Simulation summary

r2SCAN+rVV10 run on β-Si3N4(0001) with 6.0 NH2 and 6.0 NH per nm², surface N atom (bonded to 2 H and 2 Si; donating 2 H bonds to N; 1.4 Å below the adsorbate-free surface's top heavy atom) beside the adsorbed product of the step N-H* + MoF6 → N-MoF5* + HF, coverage 0.67 per nm² (remark: the product may have lower forms) finished: d_min(N–H) = 1.04 Å, length of the longest nitrogen–hydrogen bond = 1.05 Å, d_min(N–Si) = 1.81 Å, length of the longest nitrogen–silicon bond = 1.83 Å, shortest H···N distance as hydrogen-bond donor = 1.80 Å